[r²SCAN on r²SCAN+rVV10 geometries] β-Si3N4(0001) with 6.0 NH2 and 6.0 NH per nm², surface N atom (bonded to 2 H and 2 Si; donating 2 H bonds to N; 1.4 Å below the adsorbate-free surface's top heavy atom) beside the adsorbed product of the step N-MoCl4* + N2H4 → N-MoCl3(NHNH2)* + HCl (earlier: MoCl5 binds at N-H and loses Cl as HCl), coverage 0.67 per nm² (remark: the product may have lower forms): N Bader charge (ground state) = -1.85 e, Bader charge of N with the core hole (hole charge included) = -1.55 e